Computed values

Sr₂Pt₄GaAl₃ (P4̄m2) was studied in r2SCAN, where its heat of formation equals -1.03 eV per atom.

RbNa₂AcCl₆ (R3) was studied in r²SCAN+rVV10, where its heat of formation equals -2.44 eV per atom.

Ta4BTe4 (Pbam) was studied in r²SCAN+rVV10, where its heat of formation equals -0.51 eV per atom.

Within r²SCAN+rVV10, C₁₄H₁₄O₃P₂S (P1̄) is found to have a heat of formation of -0.28 eV per atom.

Ti4Rh3Ir (P4/mmm) was studied in r2SCAN, where its heat of formation equals -0.83 eV per atom.

LiNpSb2O8 (Cmmm) was studied in r²SCAN+U, where its heat of formation equals -2.17 eV per atom.

Within r2SCAN, Y₆Sc₂Al (P4₂/mnm) is found to have a heat of formation of -0.04 eV per atom.

Within r2SCAN, ZrSiSb₂ (Pm) is found to have a heat of formation of -0.43 eV per atom.

Within r2SCAN, Sc₃NiRh₂Ga₃ (P6̄2m) is found to have a heat of formation of -0.84 eV per atom.

Within r²SCAN+rVV10, As₂P (C2/m) is found to have a heat of formation of 0.07 eV per atom.

Within r2SCAN, Pd₈As (I4/mmm) is found to have a heat of formation of -0.11 eV per atom.

Within r²SCAN+rVV10, K₂MnGeTe₄ (I4̄2m) is found to have a heat of formation of -0.73 eV per atom.

Within r²SCAN+U, Cu₂MnZr₈(PO₄)₁₂ (P1̄) is found to have a heat of formation of -2.92 eV per atom.

Within r²SCAN+rVV10, Ba₂In₃Bi₅ (Ibam) is found to have a heat of formation of -0.43 eV per atom.

Within r2SCAN, Ta4PtSi (P4/mcc) is found to have a heat of formation of -0.51 eV per atom.

Ba₄Ce₃O₁₀ (I4/mmm) was studied in r2SCAN, where its heat of formation equals -3.32 eV per atom.

Ce(IO3)4 (P42/n) was studied in r²SCAN+rVV10, where its heat of formation equals -0.94 eV per atom.

Within r²SCAN+rVV10, Cs₃TaSe₄ (Pnma) is found to have a heat of formation of -1.41 eV per atom.

SrFeHf2N4 (Cmcm) was studied in r2SCAN, where its heat of formation equals -1.39 eV per atom.

Within r2SCAN, Pr5B2C5 (P4/ncc) is found to have a heat of formation of -0.37 eV per atom.

Within r²SCAN+rVV10, SrAgBiS₃ (P2₁/m) is found to have a heat of formation of -1.02 eV per atom.

Within r²SCAN+U, MnScIrO₆ (P3̄1c) is found to have a heat of formation of -1.92 eV per atom.

LaCuI (P3̄m1) was studied in r²SCAN+rVV10, where its heat of formation equals -0.90 eV per atom.

Within r²SCAN+U, Sr₃Ni₂CmO₈ (Amm2) is found to have a heat of formation of -2.40 eV per atom.